First-principles data

CsSeCN in Pnma, interstitial H, in the growth that favours it most by r2SCAN+rVV10 with HSE06 band edges → defect formation energy E^f for a mid-gap Fermi level 1.79 eV
CdSiP2 in I-42d, Cd migration by the interstitial mechanism, charge: 2, path: the easiest by HSE06 on a learned potential's paths → activation barrier for hopping 0.19 eV
β-Ga2O3 in C2/m, Al on Ga's site next to a vacancy of Ga by PBE0 (remark: Al_Ga–v_Ga can rearrange into a lower defect) → acceptor level (0/1−) above E_v 1.65 eV
HfZrO4 in Pc, La on Hf's site next to Ti on Hf's site, an ordered alloy by PBE0 → pair binding energy for La_Hf^{×} + Ti_Hf^{×} ⇌ (La_Hf–Ti_Hf)^{×} (positive if bound) 0.34 eV, pair binding energy for La_Hf′ + Ti_Hf^{×} ⇌ (La_Hf–Ti_Hf)′ (positive if bound) 0.26 eV, pair binding energy for La_Hf′ + Ti_Hf′ ⇌ (La_Hf–Ti_Hf)′′ (positive if bound) -0.05 eV, pair binding energy for La_Hf′ + Ti_Hf′′ ⇌ (La_Hf–Ti_Hf)′′′ (positive if bound) -0.18 eV